Simulation summary

At the B3LYP-D4/C-PCM level, the second transition state in the aqueous cleavage of the Ta-N bond of TaO(OH)2-NHTaO(OH)2 (a cluster model of the oxidised surface of a nitride of Ta) by HO2⁻ (keeping its O-O bond) (3 further explicit waters, etchant at 1 mol/L, a path on which the metal first binds the new group; at this point: Ta-N breaks) shows a Ta-N bond distance (bond to the leaving group) of 3.352 Å and an imag. freq. (abs. value) of 42 cm-1. According to ωB97X-D3(BJ), the gas-phase protolysis TaCl5 + (CH3)3CNH2 → Ta((CH3)3CNH)Cl4 + HCl has a Ta-N distance (new bond, first product) of 1.92 Å, a MBO of the newly formed Ta–N bond in product 1 of 1.37, a q_Ta (Hirshfeld, product 1) of 0.64 e, an interatomic distance R(H-Cl) of the newly created bond in the second product of 1.28 Å and a H–Cl Mayer bond order in the second product (new bond) of 0.99. According to ωB97X-D3(BJ), gaseous Ta(NtBu)F3 (name: (tert-butylimido)trifluorotantalum) has a d(Ta–N) of 1.746 Å, a tantalum–fluorine distance (centre to ligand) of 1.887 Å, a F–Ta–F angle of 111 degrees and a F-Ta-N bond angle of 108 degrees. According to ωB97X-D3(BJ), gaseous Ta(NH2)4⁺ (singlet, cation of: tetraamidotantalum) has a tantalum–nitrogen distance (centre to ligand) of 1.939 Å, a smallest ∠(N–Ta–N) of 109 degrees and a maximum N-Ta-N angle of 110 degrees. At the ωB97X-D3(BJ) level, gaseous Ta(NMe2)2⁻ (triplet, anion of: bis(dimethylamido)tantalum) shows a tantalum–nitrogen distance (centre to ligand) of 2.030 Å and a N–Ta–N angle of 145 degrees. According to ωB97X-D3(BJ), gaseous Ta(NEtMe)3⁺ (doublet, cation of: tris(ethylmethylamido)tantalum) has a tantalum–nitrogen distance (centre to ligand) of 1.929 Å, a smallest ∠(N–Ta–N) of 118 degrees and a maximum N-Ta-N angle of 120 degrees. At the ωB97X-D3(BJ) level, ligand exchange between TaF5 and SiH3N(CH3)2 to give Ta(N(CH3)2)F4 and SiH3F in the gas phase shows a Ta-N distance (new bond, first product) of 1.93 Å, a MBO of the newly formed Ta–N bond in product 1 of 1.24, a q_Ta (Hirshfeld, product 1) of 0.91 e, an interatomic distance R(Si-F) of the newly created bond in the second product of 1.61 Å, a Si–F Mayer bond order in the second product (new bond) of 1.06 and a Hirshfeld charge on Si in the second product of 0.43 e. According to ωB97X-D3(BJ), gaseous Ta(NH2) (name: amidotantalum) has a d(Ta–N) of 1.938 Å. According to ωB97X-D3(BJ), gaseous Ta(NtBu)F⁺ (doublet, cation of: (tert-butylimido)fluorotantalum) has a d(Ta–N) of 1.710 Å, a d(Ta–F) of 1.831 Å and a F-Ta-N bond angle of 105 degrees. At the ωB97X-D3(BJ) level, the transition state of the gas-phase silylation Ta(N(CH3)2)5 + SiH4 → Ta(N(CH3)2)4(SiH3) + HN(CH3)2 (singlet path) shows a breaking Ta–N bond length of 2.21 Å, a Mayer bond index of the breaking Ta···N bond of 0.53, a breaking H–Si bond length of 1.81 Å, a Mayer bond index of the breaking H···Si bond of 0.48, a Ta-Si distance (forming bond) of 3.03 Å and a Mayer bond order of the incipient Ta···Si bond of 0.42. According to ωB97X-D3(BJ), the product complex of the gas-phase silylation Ta(N(CH3)2)5 + SiH4 → Ta(N(CH3)2)4(SiH3) + HN(CH3)2 (singlet) has a Ta-N internuclear distance for the bond broken in going from reactants to products of 2.47 Å, a Mayer bond order of the Ta–N bond broken in the reaction of 0.34, a H-Si internuclear distance for the bond broken in going from reactants to products of 4.18 Å, a Mayer bond order of the H–Si bond broken in the reaction of 0.00, a Ta–Si distance (bond formed in the reaction) of 2.70 Å and a Mayer bond order for the tantalum–silicon bond established in the course of the reaction of 0.90.